DFT results

We ran RPBE//rev-vdW-DF2 on the reaction OSiO* → SiO* + O* on Si-terminated TaSi2(10-12) and found that its activation barrier from the adsorbed reactant is 0.48 eV. We ran RPBE on rescaled r²SCAN geometries on Cl diffusing interstitially in nickel silicide NiSi [Pnma] (in its equilibrium configuration Cl kicks out a host Si atom and occupies its site) (remark: not checked against measurements; the small cell strains the interstitial, raising its energy; the small cell strains the saddle, raising its energy; an unconverged hop may be higher; a lower path may have been missed; reaching this path from the most stable site may cost more) and found that its migration barrier for diffusion within the (001) plane (without zero-point energy) is 1.47 eV and its migration barrier for diffusion within the (001) plane (with zero-point energy from r2SCAN) is 1.47 eV. We ran PBE0-D3(BJ)/SMD//B3LYP-D4 on the aqueous cleavage of the Si-O bond of Si((CH2)3NH2)(OH)2-OSiH3 (a cluster model of a low-k film or a silane's monolayer) by F⁻ (plus 3 explicit H2O, etchant conc. 1 M, proceeding associatively) (remark: this method missed its lab check) and found that its Gibbs energy of the reactant complex relative to the separated reactants (25 °C) is 19.2 kJ/mol, its Gibbs energy of the first transition state relative to the separated reactants (Si-F forms, 25 °C) is 67.4 kJ/mol, its Gibbs energy of the intermediate relative to the separated reactants (adduct, 25 °C) is 59.3 kJ/mol, its Gibbs energy of the second transition state relative to the separated reactants (Si-O breaks, 25 °C) is 79.7 kJ/mol and its Gibbs energy of the product complex relative to the separated reactants (25 °C) is 34.1 kJ/mol. When an ordered monolayer of the alkyne C14H26 (Si-H* + R-C≡CH → Si-CH=CHR*, R = dodecyl) on H/Si(100)-(2×1) (1 H on each dimer atom) (packing density 3.38 molecules/nm², 2 per supercell) is calculated with rev-vdW-DF2 (remark: not checked against measurements), the reaction energy per molecule (from the uncoated surface and the gas, negative if favourable) is -2.96 eV and the reaction energy per area (from the uncoated surface and the gas, negative if favourable) is -10.0 eV/nm². We ran r2SCAN on an O atom (bonded to 3 In and 1 Zn; 3.19 Å from the defect) at an O vacancy holding two H (charge 0; as two H on metals; the missing O was bonded to 1 In, 1 Ga and 1 Zn; nearest metals Zn at 1.9 Å, Ga at 1.9 Å, In at 2.3 Å, Zn at 3.4 Å and Zn at 3.5 Å) in non-crystalline In–Ga–Zn oxide with [In]:[Ga]:[Zn] = 5:1:6 (remark: such values missed their lab check; a learned potential made the glass) and found that its quadrupole coupling C_Q of ¹⁷O is 2.08 MHz and its field-gradient asymmetry η is 0.64. When polar o-HfO$_{2}$ with 6.25% of the cations replaced by La and 1.56% of the O sites left vacant as compensation (biaxially strained (-2%) (111) film, one Hf$_{30}$La$_{2}$O$_{63}$ special quasi-random supercell, monodomain state, direction 1 the long axis and direction 3 the polar axis, with P measured from fluorite) is calculated with r2SCAN (remark: not checked against measurements), the elastic constant C11 is 388 GPa, the elastic constant C22 is 386 GPa, the elastic constant C33 is 396 GPa, the elastic constant C23 is 134 GPa, the elastic constant C13 is 126 GPa and the elastic constant C12 is 155 GPa. When SiHMe3 adsorbed on Mo(110), with half a layer of O in threefold hollows (2×1) (associative (non-dissociative) adsorption at 0.89 nm⁻²) is calculated with r²SCAN+rVV10 (remark: at best metastable, as a reacted form is lower in r2SCAN+rVV10), the shortest bond from adsorbate H to surface Mo is 1.99 Å, the largest change in Si-H bond length on adsorption is 0.093 Å and the largest change in Si-C bond length on adsorption is -0.016 Å. When phosphorus-doped Si$_{3}$Ge (space group P-4m2) at a dopant concentration of 1.5×10²¹ cm⁻³ (12.5% of the germanium sites) (chemically ordered alloy, periodic neutral impurities, r2SCAN lattice of the undoped host, spin-orbit coupling neglected) is calculated with LAK on r²SCAN geometries (remark: the same calculation in HSE06 missed its lab check), the optical effective mass along c (undoped host with as many electrons in rigid bands) is 0.508 m_e and the optical effective mass perpendicular to c (undoped host with as many electrons in rigid bands) is 0.457 m_e.